* isolated O⁰–Pd⁰ atom pair, lowest electronic state found, positive if the Pd end is positive: scalar-relativistic r2SCAN dipole moment at a separation of 1.1 Å -1.86 D, dipole moment at a separation of 1.2 Å -0.84 D, dipole moment at a separation of 1.3 Å 0.22 D, dipole moment at a separation of 1.4 Å 1.22 D, dipole moment at a separation of 1.5 Å 2.08 D, dipole moment at a separation of 1.6 Å 2.76 D
* NF3 on O-terminated TiN(111), with a full O layer occupying the next N layer's sites, coverage 1.08 per nm², reacted: split into NF2 (on Ti) and F (on Ti), 1 F-N bond opened: vdW-DF2 (remark: not checked against measurements; an idealized termination; other products may be lower) reactive adsorption energy relative to the gas-phase molecule (negative = exothermic) -4.01 eV
* CoSi (P213), slip by [110] on (001), between atomic planes 1.28 Å apart: r2SCAN (remark: not checked against measurements; a lower, probably false magnetic state was set aside; this method probably overstates the magnetism) unstable SFE with out-of-plane relaxation only 2831 mJ/m², normalised shear displacement at the peak of the γ-line, out-of-plane relaxation only 0.69
* reaction chd* → cyclo[CH2CHCHCHCHCH]* + H* on Ru/Si-terminated CsCl-type RuSi(110), chd: 1,3-cyclohexadiene: RPBE//rev-vdW-DF2 activation barrier relative to the adsorbed reactant 0.97 eV, transition-state level on the energy profile, with the gas-phase reactant as zero 0.92 eV
* fifth transition state in the aqueous cleavage of the Si-O bond of SiF3-OGe(OH)3 (a cluster model of SiGe's oxide) by H3PO4, 3 further explicit waters, etchant at 1 mol/L, associative path; at this point: Si-O breaks: ωB97M-V/SMD//B3LYP-D4 Wiberg bond index of the Si–O bond to the leaving group 0.04, IAO charge on the central Si atom 2.00 e, IAO atomic charge on the departing O atom -0.85 e
* one Sc atom on free-standing monolayer 1H-WS2 with one S vacancy in the upper face: rev-vdW-DF2 on r2SCAN+rVV10 geometries (remark: the same calculation in r2SCAN+rVV10 missed its lab check) E_bind at the most favourable binding site, free-atom reference, positive when bound 4.73 eV, energy at the penetration transition state, referenced to the free atom 1.62 eV, energy of the lowest-energy site referenced to the adatom on the pristine sheet -2.92 eV, transition-state energy for passing through the sheet, relative to an adatom on the pristine sheet 3.43 eV
* wurtzite AlN with Ca on 4.17% of the cation sites and Ta on 2.08% of the cation sites, stress-free, one quasi-random Al45Ca2TaN48 cell: r2SCAN+rVV10 Al effective coordination number 4.0, mean bond distance of Al to its bonded neighbours 1.894 Å, Ca effective coordination number 4.0, mean bond distance of Ca to its bonded neighbours 2.221 Å, Ta effective coordination number 4.0, mean bond distance of Ta to its bonded neighbours 1.942 Å
* amorphous Si2N2O with 1.7 NH2, 3.4 OH and 3.4 NH per nm², Si2H6 adsorbed, 1.18 nm² cell, gas at 10 Pa: transition-state theory on ωB97M-V//r2SCAN+rVV10 (remark: not checked against measurements; one patch of a glass that a learned potential made; the slab has a lower form) base-10 logarithm of the equilibrium fractional coverage of the intact adsorbate at 250 °C, without reactions -7.0
* palladium silicide (#189), unsupported nanowire of diameter 0.47 nm with its axis along [2-1-10], made, 8 atoms per repeat, as Pd5Si3, 300 K, current along the wire: RPBE on rescaled r2SCAN geometries (remark: not checked against measurements; partly reconstructed from the ideal cut; functionals differ widely on its moments) ballistic conductance G with a rigid -0.2 eV shift of the Fermi level 2.28 G₀, ballistic conductance G with a rigid -0.1 eV shift of the Fermi level 1.97 G₀, ballistic conductance G with a rigid +0.1 eV shift of the Fermi level 1.60 G₀, ballistic conductance G with a rigid +0.2 eV shift of the Fermi level 1.45 G₀
* HfSi (Pnma), C on Si's site: r2SCAN + defect scattering theory (remark: not checked against measurements; only the initial slope, as a whole at.% may add far less; spin-orbit coupling would change it) direction-averaged residual resistivity per atomic percent in the dilute limit 15.5 μΩ cm per at.%, a-axis residual resistivity per atomic percent in the dilute limit 15.8 μΩ cm per at.%, Δρ_0,b/c in the dilute limit 12.9 μΩ cm per at.%, dilute-limit defect resistivity per at.% for current along c 17.7 μΩ cm per at.%
* amorphous HfAl2O5, reaction Al-O + HF → Al-F + H-O of one molecule with one Al-O bond, at one 1.8 Å bond picked for a low transition state, with the attacked Al bonded to 4 O, and the leaving O to 3 Al at angles of 120° and 131° to the bond: PBE0-D3(BJ) on r2SCAN+rVV10 geometries (remark: a learned potential made the glass; the molecule falls apart with no barrier) calculated cell bandgap at the Γ point after the reaction 6.68 eV
* gaseous ZrCl3, name: zirconium trichloride: ωB97M-V//ωB97X-D3(BJ) Zr 4d contribution to the orbital from which the electron is removed in vertical ionisation 71 %, Zr 5s contribution to the orbital from which the electron is removed in vertical ionisation 23 %, hole-orbital weight outside the occupied free-atom shells (vertical ionization) 5 %, √⟨r²⟩ of the orbital emptied upon vertical ionization 1.5 Å